DFT results

oxygen-vacancy–fluorine complex near the interface of o-Hf0.5Zr0.5O2(100) grown on a-SiO2, at a depth of 5.7 Å in amorphous SiO2 from interface 1; HSE06 (remark: one site in one model; includes a wider rearrangement of the stack; not checked against measurements); binding energy (positive if bound) relative to a free F atom (charge +1 before and after): 5.45 eV; binding energy (positive if bound) relative to a free F atom (Fermi level at the VBM of orthorhombic Hf0.5Zr0.5O2): 2.07 eV; binding energy (positive if bound) relative to a free F atom (Fermi level at mid-gap of orthorhombic Hf0.5Zr0.5O2): 4.86 eV
amorphous indium gallium oxide with an atomic In:Ga ratio of 3:1, O atom (of a hydroxyl; neighbours In at 2.19 Å (which has 6 O), In at 2.26 Å (7 O), In at 2.26 Å (5 O); H at 0.977 Å; 0.98 Å from the defect) at interstitial H (charge -1; as a hydroxyl; nearest metals In at 2.4 Å, Ga at 2.6 Å, In at 2.6 Å, In at 2.7 Å and In at 2.8 Å); HSE06 ΔSCF on r2SCAN geometries (remark: a learned potential made the glass; it may ionize in a larger cell; metals trap two of the electrons, and in HSE06 such forms are almost never as stable as charge +1; without the cell's charged background, about 0.2 eV higher per unit of positive charge); core-level O 1s binding-energy shift (relative to its element's mean in the defect-free film): 0.69 eV
w-AlN, beryllium–sulfur complex (Be_Al–S_N), charge state 0; r2SCAN (remark: such values missed their lab check, which had only other elements); initial-state Al 2p binding-energy shift from the perfect crystal (mean over 2 atoms 2.8 Å from the defect's centre, the lower in value of 2 sorts there): 0.21 eV; initial-state Al 2p binding-energy shift from the perfect crystal (one atom 2.8 Å from the defect's centre, the higher in value of 2 sorts there): 0.27 eV; initial-state Al 2p binding-energy shift from the perfect crystal (one atom 2.9 Å from the defect's centre): 0.14 eV; initial-state Al 2p binding-energy shift from the perfect crystal (mean over 2 atoms 3.1 Å from the defect's centre): -0.09 eV; initial-state Al 2p binding-energy shift from the perfect crystal (mean over 2 atoms 3.5 Å from the defect's centre): -0.19 eV; initial-state Al 2p binding-energy shift from the perfect crystal (mean over 2 atoms 3.7 Å from the defect's centre): -0.25 eV
second intermediate in the aqueous oxidation of the Si-H bond of Si(SiH3)(SnH3)(OH)-H (a cluster model of SiGeSn) by peracetic acid, 3 further explicit waters, etchant at 1 mol/L, multistep oxidation; at this point: adduct; ωB97M-V/SMD//B3LYP-D4; Si-H Wiberg bond order (bond to the leaving group): 0.92; intrinsic atomic orbital charge on the central Si: 0.58 e; intrinsic atomic orbital charge on the leaving H: -0.14 e
amorphous indium zinc oxide with an atomic In:Zn ratio of 1:3, O atom (bonded to 3 In; 2.98 Å from the defect) at interstitial H (charge +1; as a hydroxyl; nearest metals Zn at 2.4 Å, Zn at 2.5 Å, In at 2.6 Å, In at 2.7 Å and In at 2.7 Å); LAK on r2SCAN geometries (remark: such values missed their lab check; a learned potential made the glass); quadrupole coupling C_Q of ¹⁷O: 4.31 MHz
H* release from Mo((CH3)3CN)2(N(CH3)2)2* to form Mo((CH3)3CN)2(CH3NCH2)(N(CH3)2)* on Mo(321) bearing a coadsorbed O layer of 7.8 atoms per nm², surface cell area 1.67 nm²; harmonic transition-state theory on RPBE//rev-vdW-DF2 (remark: the layer rearranges into a higher form than its reference, and a lower one may exist; it may split as it lands; may be too fast, as any rise to the separated fragments isn't counted; the reactant is unbound in this method, so this means little); log10 of the forward rate constant in s⁻¹ (200 °C): 4.6; log10 of the forward rate constant in s⁻¹ (300 °C): 6.1; log10 of the forward rate constant in s⁻¹ (400 °C): 7.2
the reaction AlH(CH3)2* → Al(CH3)2* + H* on Al/Co-terminated CoAl(110) precovered with 6.6 Cl per nm², 0.91 nm² cell; rev-vdW-DF2; Al-H distance in the transition state (breaking bond): 2.29 Å; magnitude of the transition state's imaginary frequency (rigid slab): 275 cm-1; net Bader charge on the adsorbate in the transition state: 0.33 e; zero-point correction to the forward barrier: -0.04 eV
β-Ga2O3 (C2/m, no. 12), rhenium substituting for gallium (Re_Ga), charge +3, spin 1/2, on the Ga site with 6 O at a mean 2.00 Å, about Cs symmetry, nucleus: Ga with 4 O at 1.81 to 1.94 Å, 3.53 Å from the atom with the most spin, mean of 2 alike; DD-PBE0 on HSE06 geometries (remark: the isotropic part lacks core polarization); isotropic ⁶⁹Ga hyperfine coupling a: 9.06 MHz; axial ⁶⁹Ga hyperfine coupling b (A∥ = a + 2b): 0.98 MHz